First-principles data

1. Ga₂Al₇As₉ in P6₃cm, no. 185: r2SCAN+rVV10 theoretical density 4.08 g cm⁻³, decomposition energy ΔEd (compound minus competing phases) 4 meV atom⁻¹, E_coh per atom 3.89 eV per atom
2. Ru₃Os₆Ga₃Al₃GeSi₈ in P1̄, no. 2: r²SCAN theoretical density 9.86 g cm⁻³, E_coh per atom 5.82 eV per atom
3. MgHf₂N₂S₂ in R3̄m, no. 166: rev-vdW-DF2 theoretical density 7.44 g cm⁻³, decomposition energy ΔEd (compound minus competing phases) 10 meV atom⁻¹
4. Tl2MgSe2 in R-3m: rev-vdW-DF2 theoretical density 7.00 g cm⁻³, decomposition energy ΔEd (compound minus competing phases) 30 meV atom⁻¹
5. PbSnS₂ in P2₁/m, no. 11: r2SCAN+rVV10 theoretical density 6.39 g cm⁻³, decomposition energy ΔEd (compound minus competing phases) 15 meV atom⁻¹, E_coh per atom 3.76 eV per atom; vs measured: PbSnS2 (teallite, Pnma): density = 6.36 g/cm³
6. AgScTeSe in P3m1, no. 156: r2SCAN+rVV10 theoretical density 6.29 g cm⁻³, decomposition energy ΔEd (compound minus competing phases) 69 meV atom⁻¹, E_coh per atom 4.23 eV per atom
7. NaLi2Ca3Mg3SbAs2Te3 in P3m1: r²SCAN theoretical density 3.68 g cm⁻³, decomposition energy ΔEd (compound minus competing phases) 50 meV atom⁻¹, E_coh per atom 3.27 eV per atom
8. Rh2Sb in Fm-3m: r²SCAN theoretical density 10.09 g cm⁻³, decomposition energy ΔEd (compound minus competing phases) 0 meV atom⁻¹, electronic density of states at the Fermi level N(EF) 0.40 per eV per atom
9. MnB4 in Pnnm: r²SCAN theoretical density 4.53 g cm⁻³, decomposition energy ΔEd (compound minus competing phases) -34 meV atom⁻¹, E_coh per atom 5.83 eV per atom, electronic density of states at the Fermi level N(EF) 0.05 per eV per atom; vs measured: MnB4 (monoclinic): density = 4.45 g/cm³ (theoretical density)
10. Dy₆ReO₁₂ in R3̄, no. 148: r²SCAN theoretical density 8.81 g cm⁻³, decomposition energy ΔEd (compound minus competing phases) -16 meV atom⁻¹
11. Co2Ga2TiO8 in C2/m: r2SCAN+U theoretical density 5.28 g cm⁻³, decomposition energy ΔEd (compound minus competing phases) 48 meV atom⁻¹
12. Zr₇B₂N₆ in P3̄m1, no. 164: r²SCAN theoretical density 7.03 g cm⁻³, decomposition energy ΔEd (compound minus competing phases) 25 meV atom⁻¹, E_coh per atom 7.15 eV per atom, electronic density of states at the Fermi level N(EF) 0.29 per eV per atom
13. SrTa₃O₆ in Immm, no. 71: r²SCAN theoretical density 9.67 g cm⁻³, decomposition energy ΔEd (compound minus competing phases) 63 meV atom⁻¹, E_coh per atom 7.18 eV per atom, electronic density of states at the Fermi level N(EF) 0.20 per eV per atom
14. ordered Ca₂Ge₀.₅Si₀.₅ in Cmmm, no. 65: r²SCAN theoretical density 2.04 g cm⁻³, decomposition energy ΔEd (compound minus competing phases) 179 meV atom⁻¹, E_coh per atom 3.27 eV per atom, electronic density of states at the Fermi level N(EF) 0.02 per eV per atom
15. TiCuGa in F4̄3m, no. 216: r²SCAN theoretical density 6.40 g cm⁻³, E_coh per atom 4.09 eV per atom
16. diindium tritelluride (In₂Te₃) in P6₃mc, no. 186: optB86b-vdW theoretical density 6.59 g cm⁻³, decomposition energy ΔEd (compound minus competing phases) 26 meV atom⁻¹, electronic density of states at the Fermi level N(EF) 0.35 per eV per atom; vs measured: In2Te3 (α, F-43m): density = 5.79 g/cm³ (300 K)